Calculated properties

AlTi4SiC2 (11-20) surface [P-6m2], slab thickness = 6.1 Å by N12 -> workfunction 2.8 eV
ordered In0.25Al0.75BAs2 [Cm], Al_As^0 (site 1 of 8), supercell size: 48 atoms by MGGAC -> electronic density of states near the Fermi level (within about 0.4 eV) 0.067 states/eV per atom
Na2GeSe3 [P21/c] by DFT (LDA) (remark: doubtful: it includes the strain energy of another functional's geometry) -> formation energy from the elements -0.7 eV/atom
CrLi2O2F [P-3m1], V_F^0, supercell size: 24 atoms by DFT-PBEsol (remark: not the ground state) -> cell spin magnetic moment 11 μ_B, maximum local spin moment 2.439 μ_B